DFT results

A neutral Rh vacancy (site 1 of 4) in Y3Rh8Ga (Cm) (36-atom cell) was studied in HSEsol, where its density of states within about 0.4 eV of the Fermi level equals 0.623 states/eV per atom.
β-Ti3Au (Pm-3n) was studied in GGA-PBEsol, where its density of states within about 0.4 eV of the Fermi level equals 1.079 states/eV per atom.
rock-salt titanium(IV) carbide was studied in optB88-vdW, where its density of states within about 0.4 eV of the Fermi level equals 0.149 states/eV per atom.
Within HSE06 hybrid DFT, Li substituting for Ag (site 3 of 3) in Al3ZnAg4Ca2 (P-4m2, No. 115) (substituted fraction x = 1/16) (remark: doubtful: the cells may differ in a second way, such as a distortion that only some of them made, so their differences needn't come from the stated change) is found to have a density of states within about 0.4 eV of the Fermi level of 0.407 states/eV per atom.
Within GGA-PBEsol, a neutral vacant Cu site (site 2 of 4) in Cu9Pd2Pt (P4/mmm, No. 123) (48-site supercell) is found to have a density of states within about 0.4 eV of the Fermi level of 0.435 states/eV per atom.
FeNi5 (Amm2) was studied in r²SCAN+rVV10, where its density of states within about 0.4 eV of the Fermi level equals 0.986 states/eV per atom, its spin polarisation near the Fermi level equals -70.16 % and its largest spin moment on one atom equals 3.019 μB.
Cd substituting for Si in Pt2Si (diplatinum silicide) (I4/mmm, No. 139) (substituted fraction x = 1/8) was studied in HSE06 hybrid DFT (remark: doubtful: the cell's symmetry or starting geometry may have kept it from a lower structure), where its density of states within about 0.4 eV of the Fermi level equals 0.274 states/eV per atom.
A neutral Ti vacancy (next to 1 Sn and 11 Ti) in Ti8Sn (I4/mmm) (27-atom cell) was studied in r2SCAN meta-GGA, where its density of states within about 0.4 eV of the Fermi level equals 1.247 states/eV per atom.